Simulation summary

According to r2SCAN meta-GGA, Be in No. 194 (in shear on (0001) along [1-100], other stresses relaxed) has a length of the most stretched Be–Be bond at 14% shear strain of 2.462 Å, a length of the most stretched Be–Be bond at 14.9% shear strain of 2.491 Å, a length of the most stretched Be–Be bond at 15.8% shear strain of 2.527 Å and a length of the most stretched Be–Be bond at 17.5% shear strain of 2.616 Å.